We ran r²SCAN ΔSCF on r²SCAN+rVV10 geometries on an N atom (in Cl2H2NZr; bonded to 2 H and Zr) of the adsorbed product of the step N-ZrCl3* + NH3 → N-ZrCl2(NH2)* + HCl (earlier: ZrCl4 binds at N-H and loses Cl as HCl) on NH2- and NH-covered beta-phase Si3N4(0001) (6.0 and 6.0 per nm², respectively) (adsorbed at a surface density of 0.67 × 10¹⁴ per cm²) (remark: its lab check passed, but had no case like this; the product may have lower forms) and found that its BE(N 1s) relative to E_vac of the surface prior to adsorption (single-line experimental calibration) is 400.88 eV, its XPS chemical shift of N 1s from the substrate component is 0.46 eV, its ΔBE_initial(N 1s) vs. substrate peak is -0.03 eV and its final-state relaxation term in BE(N 1s) − BE(substrate N 1s) is 0.49 eV.